Computed values

diffusion of the pair of substitutional As and a vacancy on Si sites along the Σ9 (221)[1-10] symmetric tilt grain boundary in diamond-cubic Si, charge state 0 by DFT (PBEsol) (remark: not checked against measurements) => E_seg vs. the same defect in bulk Si (negative = bound) -0.60 eV